Q: What does r2SCAN give for ZrCuAu (P-6m2)?
A: The modulus of elasticity in shear is 46.6 GPa, the Young's modulus is 126 GPa, the lateral contraction ratio ν is 0.35, the calculated density is 11.5 g/cm^3, the bulk modulus is 137 GPa and the universal anisotropic index is 0.16.

Task: estimate the r2SCAN result for Ir2Ba4O9 (P-3m1).
Answer: modulus of elasticity in shear 50.8 GPa, Young's modulus 129 GPa, lateral contraction ratio ν 0.27, calculated density 7.50 g/cm^3, bulk modulus 89.0 GPa and universal anisotropic index 0.75